Task: estimate the r2SCAN result for CoNi2CuAl4 [P4mm].
Answer: lattice constant a 2.883 Å and lattice constant c 11.50 Å